First-principles data

tetragonal TaVO₄ (I4₁md, no. 109)
functional: r2SCAN+U
density: 7.38 g/cm³
energy above competing phases: -49 meV/atom

orthorhombic (C₈H₁₂N₂)(Br₂) (Immm, no. 71)
functional: r2SCAN+D4
volume: 13.4 Å³/atom

rhombohedral La₂InAlO₆ (R3̄, no. 148)
functional: r²SCAN
electronic permittivity by r2SCAN: 4.42

tetragonal BaPt₃Ga₄ (P4/mmm, no. 123), spin-paired calculation
functional: r²SCAN
density: 10.46 g/cm³
cohesive energy: 4.57 eV/atom
states at Fermi level: 0.43 per eV per atom

monoclinic Lu₂HgF₈ (C2/m, no. 12)
functional: PBEsol
volume: 12.3 Å³/atom

monoclinic CaYON (P2₁/c, no. 14)
functional: PBE
magnetic moment: 0.00 μB/atom

triclinic Re₃Cl₁₃ (P1, no. 1)
functional: r2SCAN+rVV10
largest atomic moment: 0.63 μB
magnetisation: 0.00 T
lead of parallel spins over the best other order: -38 meV per magnetic atom

Rb2NiO3 (Cmcm)
functional: r²SCAN
share of O p in the valence edge: 58 %